NiSiP [P2₁3]
functional: r2SCAN
density: 4.67 g/cm³
energy above competing phases: 269 meV/atom
cohesive energy: 4.37 eV/atom
states at Fermi level: 0.59 per eV per atom

cesium selenide [P-3m1]
functional: r2SCAN+rVV10
calculated least direct gap: 2.47 eV